{"formula": "zinc-blende InSb", "case": "Se_Sb", "xc": "r²SCAN+rVV10", "Bader charge of the Se atom (defect charge +1) [e]": -0.85}
{"formula": "AlSb", "sg": "F-43m", "case": "Se on Sb's site", "xc": "r²SCAN+rVV10", "Bader charge of the Se atom (defect charge +1) [e]": -1.54, "Bader charge of the Se atom (defect charge 0) [e]": -1.59}